Calculations on the Σ15 (5-12)[11-2] symmetric tilt grain boundary in fcc Au with RPBE (remark: not checked against measurements) yield a work of separation of 1.01 J/m².

Calculations on Σ3 (771)/(113)[1-10] asymmetric tilt grain boundary in fcc Cu with DFT (PBEsol) (remark: not checked against measurements) yield a work of separation of 3.44 J/m².